Calculated properties

Crystal  Space group  Case  Method  Remark  Result
amorphous SiO2 with 4.1 OH per nm²  -  etch step (*O)3Si(OH) + HF(g) + NH3(g) → (*O)3SiF + H2O(g) + NH3(g) (HF replacing OH, with NH3 as the proton's relay), at a site where one Si atom starts bonded to O at 1.59, O at 1.61, O at 1.64, O at 1.65 Å, 1.45 nm² cell  ωB97M-V//r2SCAN+rVV10 with a CCSD(T) cluster correction  r2SCAN+rVV10 missed its lab check on barriers; one patch of a glass that a learned potential made; one site of one small amorphous model; the saddle covers only part of the step; the surface is metastable, as it has a lower form  ΔE‡ relative to the adsorbed state 1.05 eV; apparent activation barrier relative to the separated reactants -0.48 eV; transition-state energy relative to the adsorbed products 0.99 eV; Ea,overall (largest rise from any state to a later one, incl. desorption) 1.18 eV
clean C54-TiSi2(001) slab  -  N atom (bonded to O, and to 2 Si and Ti of the surface) of intact adsorbed NO, coverage 0.64 per nm²  r2SCAN ΔSCF on r2SCAN+rVV10 geometries  its lab check passed, but had no case like this; the thin slab distorts; the surface is metastable, as it has a lower form; at best metastable, as a reacted form is lower  nitrogen 1s electron binding energy below the Fermi level after calibration against a single experimental peak 398.66 eV
tetragonal PdGa5  I4/mcm  r2SCAN structure  PBEsol + Boltzmann transport with a constant mean free path  the same calculation in r2SCAN missed its lab check; so anisotropic that a polycrystal's value can lie far from the mean  apparent Hall density at T = 295 K based on the magnitude of the average RH 3.94 ×10²² cm⁻³; μH(295 K) per nm of mean free path 0.914 cm² V⁻¹ s⁻¹
clean α-Al2O3(0001)  -  C atom (bonded to 3 H and C; C-C 1.48 Å) of intact adsorbed acetone, coverage 0.73 per nm²  r2SCAN on r2SCAN+rVV10 geometries  -  ground-state QTAIM charge of C -0.08 e; Bader charge of C with the core hole (hole charge included) -1.15 e; extra electrons in the adsorbate's Bader volumes with the core hole relative to the ground state (overestimate of charge transfer) 0.15
Sc-substituted polar orthorhombic HfO2 with Sc on 12.5% of cation sites and 3.12% of the O sites vacant to compensate it  -  stress-free, one quasi-random Hf28Sc4O62 cell, uniform polarization reversal with the polar and spacer layers swapping roles  r2SCAN+rVV10  -  anion switching displacement relative to the cations (mean) 0.492 Å; mean effective charge of an anion over its switching displacement -1.94 e
gaseous AsO2F  -  name: fluorodioxoarsenic  ωB97M-V//ωB97X-D3(BJ)  -  change in cation energy upon geometry optimization from the neutral structure -0.52 eV; negative-ion energy change on relaxing from the neutral's geometry -1.59 eV
wurtzite beryllium oxide  P6_3mc  Ru at an interstitial site (Ru_{i}), in the growth that favours it most, with chemical potentials relative to the elements of 0 eV for Ru  r2SCAN with HSE06 band edges  a lower state may be missing; an unsure finite-size correction; not checked against measurements  formation energy (EF = Eg/2) 12.08 eV
amorphous In-Zn oxide (In:Zn = 1:1)  -  O atom (bonded to 2 In and 2 Zn; 2.94 Å from the defect) at an O vacancy holding one H (charge +1; as H on metal; the missing O was bonded to 3 In and 1 Zn; nearest metals Zn at 1.9 Å, In at 2.2 Å, In at 2.6 Å, In at 2.7 Å and Zn at 2.7 Å)  HSE06 on r2SCAN geometries  such values missed their lab check; a learned potential made the glass; the sign means little, as η is near 1  ¹⁷O quadrupole coupling constant (C_Q) -1.69 MHz
bixbyite In2O3(111) slab with 2.3 H adatoms per nm² on its originally bare surface  -  1.78 nm² cell  r2SCAN+rVV10  electrons probably enter the slab's conduction band, so it's sensitive to the cell and method  total number of ruptured back bonds in the cell 0.0
IrAl (CsCl type) fault set up as an APB on (1 2 1) with shift vector 1/2[1 -1 1] and ending at a shift close to [0.34 -0.32 0.29]  -  -  LAK + Landauer transport  the same calculation in r2SCAN missed its lab check on pure metals' clean boundaries; it slid to another displacement vector as it relaxed  AR 8.15 fΩ m²; mean electron reflectivity 69.7 %; areal Landauer conductance 0.08554 ×10¹⁵ S/m²
amorphous phase of InGaZnO4 (3 K/ps quench)  -  O atom (of a hydroxyl; neighbours Zn at 1.99 Å (which has 4 O), Zn at 2.07 Å (4 O), Zn at 2.08 Å (5 O); H at 0.988 Å; 0.99 Å from the defect) at interstitial H (charge -1; as a hydroxyl; nearest metals Zn at 2.3 Å, Zn at 2.6 Å, Zn at 2.6 Å, In at 2.7 Å and Zn at 2.9 Å)  r²SCAN  not checked against measurements; a learned potential made the glass; metals trap two of the electrons, and in HSE06 such forms are almost never as stable as charge +1; includes a lasting rearrangement of the glass; without the cell's charged background, about 0.2 eV higher per unit of positive charge; with the core hole its sign may differ  ΔEB(O 1s, initial state) with respect to the pristine-film O average 1.13 eV; change in the atom's initial-state O 1s binding energy on introducing the defect 1.32 eV
wurtzite-structure AlN containing 16.7 at.% calcium and 16.7 at.% hafnium relative to total cations  -  (0001) film at -1% biaxial strain, one quasi-random Al32Ca8Hf8N48 cell  r2SCAN+rVV10  -  theoretical density 4.740 g cm⁻³; effective polar phonon frequency for E ⊥ c 572 cm-1; effective polar phonon frequency along c 485 cm-1
tetragonal LiRuSn4  I4/mcm  r2SCAN structure  LAK + Boltzmann transport with a constant relaxation time  the same calculation in r2SCAN missed its lab check on Hall coefficients for a constant mean free path; so anisotropic that a polycrystal's value can lie far from the mean  ordinary low-field Hall coefficient RH for B ∥ a at 295 K (negative for electrons) 5.51 ×10⁻¹⁰ m³/C; ordinary part of the weak-field Hall coefficient at 295 K for H//c (RH < 0 if electron-like) 12.7 ×10⁻¹⁰ m³/C; directional mean of the ordinary Hall coefficient for ωcτ ≪ 1 at 295 K (RH < 0 for electrons) 7.92 ×10⁻¹⁰ m³/C
the reaction cyclo[CH(SiCl2)CHCHCHCH]* → (Cp)* + SiCl2* on Si-terminated MnP-type RhSi(011) (axes b < a < c)  -  -  harmonic transition-state theory on RPBE//rev-vdW-DF2  -  log10 k_fwd (s⁻¹) at 200 °C 5.3; log10 k_fwd (s⁻¹) at 300 °C 6.9; log10 k_fwd (s⁻¹) at 400 °C 7.9; log10 of the site-normalized backward rate constant in s⁻¹ at unit coverages, 300 °C 6.5
the gas-phase reaction cyclo[C(CH3)CH2CH2CH2CH] → cyclo[C(CH3)CHCH2CH2CH] + H  -  -  optB88-vdW//PBE0-D3(BJ)  not checked against measurements  ΔH_298K of reaction 342.0 kJ mol⁻¹
the gas-phase reaction Si(CH3)3(N(CH3)2) → SiH(CH3)3 + CH3NCH2  -  -  PBE0-D3(BJ)  not checked against measurements  ΔH_298K of reaction 156.1 kJ mol⁻¹; ΔS_rxn (298 K, 1 bar) 160 J/(mol K)
the L12 Al3Sc(111) / 8.1 Si atoms per nm² / L12 Al3Sc(111) junction  -  listed from the bottom up, close-packed rows parallel, the two leads twinned  r²SCAN  this method missed its lab check; an idealized interface; the parted faces rebuild  work of separation along the weakest cleavage plane 2.34 J/m2
amorphous In-Ga-Zn-O (In:Ga:Zn = 3:1:2)  -  O atom (bonded to 1 In, 1 Ga and 2 Zn at 1.92 to 2.22 Å), defect-free, quenched sample 6  LAK on r2SCAN geometries  such values missed their lab check; a learned potential made the glass  ¹⁷O quadrupole coupling constant (C_Q) 2.97 MHz
bond scission of adsorbed Ta(CH3O)5 that gives Ta(CH3O)4* and CH3O* on the Si-terminated (10-12) surface of TaSi2  -  -  harmonic transition-state theory on RPBE//rev-vdW-DF2  the reactant is unbound in this method, so this means little  log10 k_fwd (s⁻¹) at 200 °C 11.4; log10 k_fwd (s⁻¹) at 300 °C 11.5; log10 k_fwd (s⁻¹) at 400 °C 11.6
amorphous InZnO_x (In/Zn = 5/1)  -  In atom (bonded to 5 O at 2.04 to 2.27 Å), defect-free, quenched sample 1  r²SCAN  such values missed their lab check, which had only other elements; a learned potential made the glass  ¹¹⁵In C_Q 276 MHz; EFG tensor asymmetry 0.36
amorphous phase of Si3N4  -  reaction Si-N + H2 → Si-H + H-N of one molecule with one Si-N bond, at one 1.79 Å bond picked for a low transition state, with the attacked Si bonded to 4 N, and the leaving N to 3 Si at angles of 108° and 123° to the bond, before the molecule comes  r2SCAN+rVV10  a learned potential made the glass  Bader atomic charge Q of the attacked silicon centre 3.03 e; Bader charge of the leaving nitrogen -2.29 e
bare (100)-oriented copper surface  -  ordered monolayer of the carboxylic acid C3H6O2 (R-COOH → RCOO* + ½ H2, R = ethyl), 5.26 molecules per nm², 2 per cell  rev-vdW-DF2  this kind of calculation missed its lab check; such changes were mostly too negative  work function shift relative to the uncoated surface -0.85 eV
otherwise H-covered Si(001)-2×1  -  reaction AsH2C(CH3)3(g) → AsHC(CH3)3* + H* (dissociative adsorption) at the two atoms of one dimer (bare Si and bare Si), 2.36 nm² cell  transition-state theory on rev-vdW-DF2//r2SCAN+rVV10  r2SCAN+rVV10 missed its lab check on barriers  base-10 logarithm of the rate constant (s⁻¹) at 400 °C, with the adsorbed state as the initial state 10.3; base-10 logarithm of the rate constant (s⁻¹) at 600 °C, with the adsorbed state as the initial state 11.0; base-10 logarithm of the rate constant (s⁻¹) at 800 °C, with the adsorbed state as the initial state 11.3; base-10 logarithm of the rate constant (s⁻¹) at 1000 °C, with the adsorbed state as the initial state 11.6
MgO  Fm-3m  Mn on Mg's site, neutral, 5 unpaired electrons  GGA-PBEsol  -  separation between the manganese atom and each of its 6 nearest oxygen atoms 2.15 Å; force constant k of the Mn–O stretch (6 nearest O atoms) 2.0 eV/Å²